crystal, space group, theory, volume [Å³ per atom]
orthorhombic CaCu₄O₅, Pmmn, r²SCAN+U+rVV10, 11
YSe2, P4/nmm, r2SCAN, 23
orthorhombic AlInS₃, Cmc2₁, r²SCAN+rVV10, 22
triclinic KNb₁₃O₃₃, P1, r2SCAN, 14
TiVB3, Cmcm, r2SCAN, 9
monoclinic CoSi₃Zr₃, C2/m, r2SCAN, 16
CsAg7Cd8, P-31m, r²SCAN+rVV10, 23
Ir9Zn5GaSi3, P3m1, r2SCAN, 13
Hf2AsN2, C2/m, HSEsol, 17
orthorhombic CuNi₄O₅, Pnnm, r²SCAN+U, 9
Nb8Sn3C6, P-6m2, r²SCAN+rVV10, 14
monoclinic CsS₆Sc₄, C2/m, r2SCAN, 23
tetragonal AgAlO₄Zn₂, I4̄2m, r2SCAN, 12
rhombohedral Ba₂O₆SbTa, R3, r2SCAN, 16
trigonal CoRu₂SiTi₂, P3̄m1, r2SCAN, 13
Cd4SeS3, Pm-3m, r²SCAN+rVV10, 21